formula & system & theory & remark & E$_{seg}$ at the most stable site, relative to a bulk RuAl interstitial site (negative = bound) [eV] \\
\hline
oxygen interstitial at the Σ5 (310)[001] symmetric tilt GB in RuAl (CsCl structure type) & one solute atom per 0.84 nm² & PBEsol & not checked against measurements & -1.73 \\